crystal  space group  method  result
Li4CoF7  P1  r2SCAN+U  maximum longitudinal piezoelectric constant e$_{33}$ 0.75 C m⁻²; d$_{33}$,max 25.6 pC/N; largest shear piezoelectric strain constant 34.9 pC/N; hydrostatic charge constant (d$_{h}$) 12.9 pC/N; maximum effective transverse piezoelectric coefficient e$_{31}$,f 0.69 C m⁻²
Li5Fe3As2O10  P1  r2SCAN+U, with HSE06's ε∞  static dielectric constant κ 16.3
(210)-oriented ScOsB$_{2}$ surface  Pnma  r²SCAN  surface formation energy 2.41 J/m²
ytterbium dibromide  Pnnm  HSE  theoretical smallest direct gap 3.14 eV
(101)-oriented Fe$_{7}$Ge surface  I4/mmm  r²SCAN  work function 4.34 eV
ordered In$_{1.5}$Ga$_{0.5}$O$_{3}$  R$\bar{3}$  DD-RSH-CAM with spin-orbit coupling  theoretical DD-RSH-CAM minimum direct gap minus fundamental gap 0.09 eV
(30$\bar{3}$1)-oriented YRh$_{5}$ surface  P6/mmm  r²SCAN  surface formation energy 1.95 J/m²
HfTiN  Pmn21  linear response in r2SCAN  EPC constant λ 0.44